Calculations on BiSb3S6 (space group P21/m) with r²SCAN and r²SCAN+rVV10 yield a static dielectric constant of 95.1.
With DFT-r2SCAN, we obtain for Gd7LuO12 (space group I212121) a formation energy of -3.73 eV/atom.
With r²SCAN+U and HSE06, we obtain for MnSe3O9 (space group Cc, monoclinic) a strongest infrared line of 791 cm-1, a strongest infrared line's intensity of 609 km/mol, a total infrared intensity of 6057 km/mol and a highest polar longitudinal frequency of 997 cm-1.
With DFT-r2SCAN, we obtain for ZnScAlS4 (space group Imma, orthorhombic) a highest phonon frequency of 437 cm-1, a highest longitudinal phonon frequency at gamma of 437 cm-1, a mean phonon frequency of 236 cm-1, a Debye temperature of the mean phonon frequency of 453 K, a widest phonon gap of 0 cm-1 and a zero point energy of 43.9 meV/atom.
Calculations on Mg2Al2Te2S3 (space group P-3m1, trigonal) with r²SCAN+rVV10 yield a mean on site force constant (Mg) of 63 N/m, a mean on site force constant (Al) of 179 N/m, a mean on site force constant (Te) of 133 N/m and a mean on site force constant (S) of 115 N/m.
With DFT-r2SCAN, we obtain for Pd7Se4 (space group P21212) a superconducting temperature at other mu star (0.10) of 0.48 K and a superconducting temperature at other mu star (0.16) of 0.00 K.
Calculations on NiSi3P4 (space group I-42m, tetragonal) with r²SCAN + spin-orbit coupling (remark: The undoped crystal's own electrons and holes change the coefficient by 10 μV/K or more up to 10¹⁹ per cm³ at 600 K and up to 10²⁰ at 900 K, and the second set's often at heavier doping and lower temperature too. Those values hang on the gap, and on giving electrons and holes the same relaxation time. r2SCAN usually makes a gap too narrow. HSE06 gives these bands a gap of 0.90 eV) yield a undoped Seebeck coefficient (300 K) of 135 μV/K, a undoped Seebeck coefficient (600 K) of 46 μV/K and a undoped Seebeck coefficient (900 K) of 11 μV/K.
With DFT-r2SCAN, we obtain for BeGeN2 (space group Pna21, orthorhombic) (remark: signs depend on the cell's orientation) a Pockels coefficient (r33) of 0.63 pm/V, a Pockels coefficient (r13) of -0.22 pm/V, a Pockels coefficient (r23) of -0.16 pm/V, a Pockels coefficient (r42) of -0.03 pm/V and a Pockels coefficient (r51) of 0.02 pm/V.
Calculations on Rb3V5O14 (space group P31m, trigonal) with DFT-r2SCAN (remark: signs depend on the cell's orientation) yield a second-harmonic coefficient (d31) of -11.3 pm/V, a second-harmonic coefficient (d11) of 5.11 pm/V and a second-harmonic coefficient (d33) of 0.74 pm/V.
With DFT-r2SCAN, we obtain for SrPdP (space group P63/mmc, hexagonal) a percent change of axes for 1 percent of volume (a) of 0.24 and a percent change of axes for 1 percent of volume (c) of 0.53.
Calculations on positive charge carriers (holes) in Ag3TaTe4 (space group P-43m, cubic) with HSE06 + spin-orbit coupling yield a Seebeck coefficient at 600 K (doping 1e+18 per cm³) of 576 μV/K, a Seebeck coefficient at 600 K (doping 1e+19 per cm³) of 379 μV/K, a Seebeck coefficient at 600 K (doping 1e+20 per cm³) of 198 μV/K and a Seebeck coefficient at 600 K (doping 1e+21 per cm³) of 73 μV/K.
Calculations on orthorhombic perovskite yttrium scandate with DFT-r2SCAN yield an electron Frohlich coupling of 4.78, an electron polaron binding of 369 meV, a hole Frohlich coupling of 3.28, a hole polaron binding of 249 meV and a mean longitudinal polar phonon of 71 meV.
Calculations on positive charge carriers (holes) in MgBeSn2As4 (space group I-4, tetragonal) with HSE06 + spin-orbit coupling yield a Seebeck coefficient at 300 K (doping 1e+18 per cm³) of 422 μV/K, a Seebeck coefficient at 300 K (doping 1e+19 per cm³) of 244 μV/K, a Seebeck coefficient at 300 K (doping 1e+20 per cm³) of 107 μV/K and a Seebeck coefficient at 300 K (doping 1e+21 per cm³) of 40 μV/K.
Calculations on Er3O2F5 (space group Pnma) with DFT-r2SCAN yield an electronic permittivity of 2.91, an ionic permittivity of 8.93, a refractive index of 1.71, a birefringence of 0.047, a reflectance below the gap of 0.068 and an electronic polarisability of 11.5 Å³ per formula unit.
With r²SCAN+U, we obtain for Sr2ScMoO6 (space group P21/c) a highest phonon frequency of 810 cm-1, a mean phonon frequency of 315 cm-1, a Debye temperature of the mean phonon frequency of 604 K, a widest phonon gap of 100 cm-1, a zero point energy of 58.6 meV/atom and an isochoric specific heat at 298 K of 0.487 J/(g K).
Calculations on Ba3Lu4O9 (space group R3, rhombohedral) with DFT-r2SCAN yield a highest phonon frequency of 685 cm-1, a mean phonon frequency of 257 cm-1, a Debye temperature of the mean phonon frequency of 492 K, a widest phonon gap of 0 cm-1, a zero point energy of 47.7 meV/atom and an isochoric specific heat at 298 K of 0.271 J/(g K).
Calculations on spinel CdCr2O4 (space group Fd-3m) (at 600 K) with r²SCAN+U yield a cubic forces at classical thermal displacements percent of harmonic of 20, a four phonon percent of heat carrying phonons scattering of 7 and a tunnelling percent of conductivity of 7.
With r²SCAN + spin-orbit coupling, we obtain for CB electrons in RbAu3Se2 (space group P-3m1, trigonal) a highest power factor over relaxation time (with a coefficient of at least 100 microvolt per K, 300 K) of 4.4 ×10¹⁰ W/(m K² s) and a highest power factor over relaxation time (with a coefficient of at least 100 microvolt per K, 600 K) of 27 ×10¹⁰ W/(m K² s).
Calculations on rhombohedral chromium(III) sulfide (space group R-3, rhombohedral) with PBEsol+U yield a static dielectric constant of 17.6.
With DFT-r2SCAN, we obtain for lithium orthotellurate (Li6TeO6) (space group R-3, rhombohedral) a rms displacement at 298 K (Li, c) of 0.108 Å, a rms displacement at 298 K (Li, perpendicular to c) of 0.122 Å, a rms displacement at 298 K (Te, c) of 0.059 Å, a rms displacement at 298 K (Te, perpendicular to c) of 0.063 Å, a rms displacement at 298 K (O, c) of 0.085 Å and a rms displacement at 298 K (O, perpendicular to c) of 0.086 Å.
With DFT-r2SCAN, we obtain for K3Cu3P2 (space group R-3m, rhombohedral) a highest mode slope of 8.2 cm-1/GPa, a highest mode Gruneisen parameter of 0.65, a least Gruneisen parameter of modes from 50 cm-1 of 0.37 and a bulk modulus of 29 GPa.
With r²SCAN+U, we obtain for Ca2NiTe4O10Cl2 (space group P-1) (at 300 K) a lattice thermal conductivity of 1.4 W/(m K), an isotopically pure lattice thermal conductivity of 1.4 W/(m K), a lattice thermal conductivity in 100 nm grains of 1.3 W/(m K), a lattice thermal diffusivity of 0.72 mm²/s, an isochoric heat capacity of 2.01 MJ/(m³ K) and a heat capacity weighted anharmonic linewidth percent of frequency of 3.6.
Calculations on ThB2O5 (space group C2/c) with DFT-r2SCAN yield a vibrational free energy (50 K) of 100 meV/atom, a vibrational free energy (100 K) of 98 meV/atom, a vibrational free energy (200 K) of 89 meV/atom, a vibrational free energy (298 K) of 73 meV/atom, a vibrational free energy (600 K) of -4 meV/atom and a vibrational free energy (1000 K) of -157 meV/atom.
Calculations on Na4UO5 (space group I4/m, tetragonal) with DFT-r2SCAN yield a highest phonon frequency of 697 cm-1, a highest longitudinal phonon frequency at gamma of 688 cm-1, a mean phonon frequency of 288 cm-1, a Debye temperature of the mean phonon frequency of 553 K, a widest phonon gap of 0 cm-1 and a zero point energy of 53.6 meV/atom.
With r²SCAN+rVV10, we obtain for Cu2CdSiTe2Se2 (space group Fmm2) (at 300 K) a lattice thermal conductivity (a) of 3.5 W/(m K), a lattice thermal conductivity (b) of 3.4 W/(m K) and a lattice thermal conductivity (c) of 2.8 W/(m K).
Calculations on Sr2CoTeO6 (space group P21/c, monoclinic) (at 300 K) with r²SCAN+U yield a cubic forces at classical thermal displacements percent of harmonic of 15, a four phonon percent of heat carrying phonons scattering of 14 and a tunnelling percent of conductivity of 14.
With r²SCAN+rVV10, we obtain for Ca2In2S5 (space group P-3m1, trigonal) (at 300 K) a cubic forces at classical thermal displacements percent of harmonic of 21, a four phonon percent of heat carrying phonons scattering of 12 and a tunnelling percent of conductivity of 2.
With DFT-r2SCAN, we obtain for hexagonal perovskite Ba3CaRu2O9 an energy above hull of 0.0 meV/atom, a cohesive energy of 5.47 eV/atom and a density of 6.01 g/cm³.
With r²SCAN+rVV10 and r²SCAN, we obtain for samarium(III) bromide (SmBr3) (space group Cmcm, orthorhombic) a strongest Raman line of 159 cm-1, a strongest Raman line percent of area of 38, a strongest Raman line efficiency of 160 ×10⁻⁹ per cm per sr, a total Raman efficiency of 410 ×10⁻⁹ per cm per sr and a mean electronic permittivity of 4.19.
With DFT-r2SCAN, we obtain for Dy3CuSiS7 (space group P63, hexagonal) a highest polar longitudinal frequency of 574 cm-1.
With DFT-r2SCAN, we obtain for Ag4Bi2O5 (space group Pnna, orthorhombic) a static dielectric constant of 15.1.
With r²SCAN+rVV10, we obtain for CdBeTe2 (space group Pmc21, orthorhombic) (at 600 K) a frequency below which heat is carried in 100 nm grains (50%) of 44 cm-1 and a frequency below which heat is carried in 100 nm grains (90%) of 109 cm-1.